Simulation summary

Al4 Ga3 Y2 Zn1 (space group P-4m2, no. 115) by r2SCAN meta-GGA => formation energy -0.40 eV per atom
As6 Cu2 Ge1 Pb3 (space group P1, no. 1) by r2SCAN meta-GGA => V/N 26.0 A^3/atom
Sn2Ge3SiN8 (space group R3m), +0.75% uniaxial strain along [0001] by DFT (PBEsol) => V/N 10.8 A^3/atom
Cu1 Ga2 Ru1 (space group P4/mmm, no. 123), lattice fixed to that of RuIrGa₂ by MS1 => calculated bandgap energy 0.00 eV
LuScN2 (space group R3m) by r2SCAN meta-GGA => V/N 12.3 A^3/atom
InB3AsBi3 (space group Amm2) by DFT (PBEsol) => incompressibility 67 GPa
As2 In3 P1 (space group Imm2, no. 44) by r2SCAN meta-GGA => cell length a 4.273 Å, length of lattice vector b 12.81 Å, cell parameter along the c axis 6.036 Å, mass density 5.278 g/cc, mean distance to the closest neighbouring atom 2.589 Å
Cs5H3F2 (space group C2/m) by PET-MAD-S 1.6 (machine-learned potential) => wavenumber of the lowest-lying optical phonon at the Brillouin zone centre (negative if imaginary) 35.98 1/cm
ordered Hf₀.₇₅Zr₀.₂₅S₂ (space group P-3m1, no. 164) by HSE06+D3(BJ) => calculated minimum direct band gap 1.628 eV
C3 Nb1 V1 W1 (space group Cm, no. 8) by HSE06 hybrid DFT => density of states N(E) averaged over approximately EF ± 0.2 eV 0.375 states/eV per atom
Zn2PN3 (space group Cmc21) by DFT (PBEsol) => V/N 10.4 A^3/atom
O3 Pb1 Si1 (space group Pm-3m, no. 221), -3% (001) biaxial strain by r2SCAN meta-GGA => calculated bandgap energy 2.12 eV
As1 Nb1 P2 Ta2 (space group Amm2, no. 38) by HSE06 hybrid DFT => V/N 16.2 A^3/atom
Al1 Ir1 Mo2 Ru4 (space group R-3m, no. 166) by MACE-MPA-0 (machine-learned potential) => wavenumber of the lowest-lying optical phonon at the Brillouin zone centre (negative if imaginary) 96.55 1/cm
In1 La2 Si1 (space group Fm-3m, no. 225) by HSE06 hybrid DFT => calculated bandgap energy 0.00 eV
Al2 As1 Ga1 P2 (space group I-4m2, no. 119), uniaxial strain ε = +3% along [110] by GFN1-xTB (tight binding) => E_strained − E_unstrained 4.043 meV per atom, stress along the uniaxial loading direction (positive for tension) 2.042 GPa
P4 Pb4 Ru1 (space group P1, no. 1) by BLYP => calculated bandgap energy 0.00 eV
Fe5 W1 (space group P-62m, no. 189) by DFT (PBEsol) => mass density 11.82 g/cc, mean distance to the closest neighbouring atom 2.438 Å, cell length a 4.356 Å, cell parameter along the c axis 3.959 Å, average nearest-neighbor distance at the 12-coordinate Fe site 2.481 Å
Cu4S3O (space group I-42m) by HSE06 hybrid DFT => V/N 16.0 A^3/atom
Ca1 F1 H3 K2 (space group Immm, no. 71), +0.5% (001) biaxial strain by WC => calculated minimum direct band gap 3.233 eV
YOsGe3 (space group I4mm) by PET-MAD-S 1.6 (machine-learned potential) => wavenumber of the lowest-lying optical phonon at the Brillouin zone centre (negative if imaginary) 81.61 1/cm
Zn1 Zr5 (space group P4/mmm, no. 123) by RPA@r2SCAN => formation energy -0.07 eV per atom
Au1 Cd1 Cu1 Si1 Te4 (space group I-4, no. 82) by r2SCAN meta-GGA (remark: without LO-TO splitting) => highest phonon wavenumber at q = 0 (without LO–TO splitting) 339 1/cm
Nb3Se2Te4 (space group P3m1), at 4 GPa by r2SCAN+rVV10 => ΔV/V0 -8.531 %
Si2 Zn1 Zr2 (space group C2/c, no. 15) by HSE06 hybrid DFT => calculated bandgap energy 0.00 eV
TaO (space group R-3m) by HISS (remark: without LO-TO splitting) => highest phonon wavenumber at q = 0 (without LO–TO splitting) 410 1/cm
Hf3 In1 (space group Pm-3n, no. 223), 6 GPa by HSE06 hybrid DFT => wavenumber of the lowest-lying optical phonon at the Brillouin zone centre (negative if imaginary) 84.02 1/cm
Ga2 S1 Te3 Tl2 (space group P3m1, no. 156) by HSE06+D3(BJ) => calculated minimum direct band gap 0.275 eV
Hf4 N4 Zr1 (space group I4/m, no. 87) by r2SCAN meta-GGA => density of states N(E) averaged over approximately EF ± 0.2 eV 0.410 states/eV per atom, G_Hill 126.5 GPa, Hill-averaged Young's modulus 322.3 GPa, C11 410.7 GPa, C12 121.1 GPa, C13 168.2 GPa
La1 O8 V2 Y1 (space group I-4m2, no. 119) by DFT (PBEsol) (remark: without LO-TO splitting) => highest phonon wavenumber at q = 0 (without LO–TO splitting) 893 1/cm
Ag2 Al1 Cu2 In1 Zr2 (space group P-4m2, no. 115) by DFT (PBEsol) => calculated bandgap energy 0.00 eV
As3 Ga1 In6 P4 (space group R3m, no. 160) by r2SCAN meta-GGA => wavenumber of the lowest-lying optical phonon at the Brillouin zone centre (negative if imaginary) 28.91 1/cm